First-principles data

| compound | symmetry | system | theory | remark | result |
|---|---|---|---|---|---|
| ZrPtGa | P-62m | - | DFT-LDA | - | density of states N(E) averaged over approximately EF ± 0.4 eV 0.383 states/eV per atom |
| ScTiIrNi | F-43m | neutral Sc vacancy, 32-atom cell | DFT (PBEsol) | - | density of states N(E) averaged over approximately EF ± 0.4 eV 0.829 states/eV per atom |
| Au4CuInSn6 | R3 | neutral Sn vacancy (site 1 of 2), 24-atom cell | r2SCAN meta-GGA | - | density of states N(E) averaged over approximately EF ± 0.4 eV 0.375 states/eV per atom |
| ordered Zr0.5Ti0.5Se2 | No. 10 | sodium at the titanium position (Na_Ti), 25% Na-doped | HSE06 hybrid DFT | - | density of states N(E) averaged over approximately EF ± 0.4 eV 0.349 states/eV per atom |
| In2BiSe4 | Imma | - | DFT-LDA | - | density of states N(E) averaged over approximately EF ± 0.4 eV 0.254 states/eV per atom |
| Li4Pt3Si | R32 | - | DFT-LDA | - | density of states N(E) averaged over approximately EF ± 0.4 eV 0.257 states/eV per atom |
| nickel zinc silicide (Ni8ZnSi2) | No. 71 | - | DFT (PBEsol) | - | density of states N(E) averaged over approximately EF ± 0.4 eV 0.825 states/eV per atom; VRH shear modulus G 79.17 GPa; Young's modulus E in the Hill approximation 210.7 GPa; νH 0.331; longitudinal wave velocity of the polycrystalline aggregate 6.185 km s⁻¹; vt (polycrystal) 3.112 km s⁻¹ |
| lanthanum platinum indium silicide (La2Pt3InSi4) | No. 21 | germanium at the silicon position (Ge_Si) (site 3 of 3), substitution level 1/12 | HSE06 hybrid DFT | - | density of states N(E) averaged over approximately EF ± 0.4 eV 0.255 states/eV per atom |
| InBi intermetallic | No. 129 | lutetium at the indium position (Lu_In), 12.5% Lu-doped | r2SCAN meta-GGA | doubtful: it relaxed to a cell whose proportions differ from the given one's by over 8% | density of states N(E) averaged over approximately EF ± 0.4 eV 0.340 states/eV per atom |
| Fe5Al3 intermetallic | No. 229 | silicon at the aluminum position (Si_Al), substitution level 1/12 | AM05 | - | density of states N(E) averaged over approximately EF ± 0.4 eV 1.016 states/eV per atom; spin polarization ratio near the Fermi energy -24.16 %; total spin magnetic moment of the cell 16.55 μ_B; maximum local spin moment 2.168 μ_B |
| Pd2Au5Zn intermetallic | No. 55 | neutral antisite gold on the palladium sublattice (Au_Pd), supercell size: 32 atoms | r2SCAN meta-GGA | - | density of states N(E) averaged over approximately EF ± 0.4 eV 0.251 states/eV per atom |
| TaMoRuRh5 intermetallic | No. 38 | - | DFT-LDA | - | density of states N(E) averaged over approximately EF ± 0.4 eV 0.676 states/eV per atom |
| TaPd6Zn intermetallic | No. 123 | neutral carbon interstitial (C_i), supercell size: 32 atoms | HSE06 hybrid DFT | - | density of states N(E) averaged over approximately EF ± 0.4 eV 0.164 states/eV per atom |
| Cu3Au-type Pt3Sn | - | lithium at the tin position (Li_Sn), substitution level 1/8 | HSEsol | - | density of states N(E) averaged over approximately EF ± 0.4 eV 0.353 states/eV per atom |
| InAu2Bi | Cm | - | DFT (PBEsol) | - | density of states N(E) averaged over approximately EF ± 0.4 eV 0.371 states/eV per atom |
| Sc3ZnGa2 intermetallic | No. 123 | mercury at the gallium position (Hg_Ga), substitution level 1/8 | r2SCAN meta-GGA | - | density of states N(E) averaged over approximately EF ± 0.4 eV 0.561 states/eV per atom |